formula & symmetry & system & method & remark & WF [eV] & experiment \\
\hline
TiN & Fm-3m & (332) surface, unreconstructed, vicinal to Ti-ended (111), second lowest-energy edge termination in PBEsol at midway chemical potentials, whose least coordinated atom is Ti with 2 neighbours, with 0.33 fewer N atoms per period than the crystal and its terraces would have & DFT (PBEsol) & not checked against measurements & 4.24 & TiN (Fm-3m): work function = 3.74 eV (approximate value) \\
Pt(111) covered with two pseudomorphic monolayers of Ag & - & - & DFT (PBEsol) & the added element's arrangement is assumed & 4.76 & - \\
W(110) covered with two pseudomorphic monolayers of Cu & - & - & DFT (PBEsol) & the added element's arrangement is assumed & 4.31 & - \\
Mo(110) covered with two pseudomorphic monolayers of Cu & - & - & RPBE & the added element's arrangement is assumed & 4.11 & - \\